First-principles data

Formula & Space group & Method & Remark & γ_surf [J m⁻²] \\
\hline
Si1 Te3 Y1(0001) & R-3 & r²SCAN+D4 & - & 0.10 \\
Ge1 Si1 V6(221) & Pm-3 & DFT (r2SCAN) & - & 2.48 \\
Al2 Hf2 Ir3 Li1 Ru2 Si1 Zr1(010) & Imm2 & DFT (r2SCAN) & may be polar & 1.98 \\
Bi2 Cu3 La1 O3 Se3(012) & Pmmn & DFT (r2SCAN) & - & 0.52 \\